crystal  symmetry  method  remark  result
rhombohedral Sc-Au-Al compound Sc₂AuAl₃  R3̄m, no. 166  r2SCAN  -  CIE L* 78; CIELAB a* (+ red, − green) 1; b* coordinate in CIELAB colour space 8; metric chroma C*ab 9
monoclinic TlInP₂S₇  C2, no. 5  r2SCAN+rVV10  -  atomic volume 24.3 Å³/atom
tetragonal Hf-Pd-Cu compound Hf₈Pd₃Cu  P4/mmm, no. 123  r2SCAN  -  Re εr at 633 nm wavelength -0.25; imaginary relative permittivity (2nk) at 633 nm 28
monoclinic La-Co-Al compound LaCoAl₁₁  C2/m, no. 12  r2SCAN  -  interband ε2 at 3 eV 18; interband ε2 at 5 eV 5.6
Sc3Pd2Au2  C2/m  r2SCAN  metallic, and in good metals electrons carry most of the heat  K/G 3.38; longitudinal sound velocity 4.04 km s⁻¹; transverse sound velocity 1.86 km s⁻¹; mean acoustic wave velocity 2.10 km s⁻¹; Debye temperature 238 K; minimum lattice thermal conductivity 0.63 W m-1 K-1
orthorhombic sodium nickel selenide Na₂NiSe₂  Cmc2₁, no. 36  r2SCAN  -  electron m* (∥ a) 0.32 mₑ; electron effective mass along [001] 1.6 mₑ; electron effective mass along [010] 5.9 mₑ
CuMg4Al9Si9O36  P2  r2SCAN  -  CBM effective mass 0.78 mₑ
monoclinic Li₃VSiO₄(CO₃)  P2₁/m, no. 11  r2SCAN+U  -  E above hull 46 meV/atom; density 2.84 g/cc